{"formula": "double Sc-for-Ga substitution, as a pair, at the (101̄0)-plane 180° domain wall in wurtzite GaN", "case": "zigzag polarity-inversion boundary IDB*, defect charge 0, crystal coordinates (0.333, 0.667, 0) and (-0.667, -0.333, 0) on the nonpolar parent's axes, one defect per 99 Å² of interface", "xc": "r²SCAN+rVV10", "distance from Sc to its nearest bonded neighbour at the lowest-energy domain-wall site [Å]": 2.04, "Bader atomic charge of Sc in the minimum-energy configuration at the domain wall [e]": 1.89, "shortest bond distance around Sc in the more stable domain [Å]": 2.04, "Bader atomic charge of Sc in the domain where it is most stable [e]": 1.89}
{"formula": "Sc_Al–V_N complex at the 180° (101̄0) domain wall in wurtzite AlN", "case": "zigzag polarity-inversion boundary IDB*, defect charge +1, crystal coordinates (0.333, 0.667, 0) and (0.333, 0.667, 0.5) on the nonpolar parent's axes, one defect per 93 Å² of interface", "xc": "r²SCAN+rVV10", "distance from Sc to its nearest bonded neighbour at the lowest-energy domain-wall site [Å]": 2.00, "Bader atomic charge of Sc in the minimum-energy configuration at the domain wall [e]": 1.85, "shortest bond distance around Sc in the more stable domain [Å]": 2.01, "Bader atomic charge of Sc in the domain where it is most stable [e]": 1.80}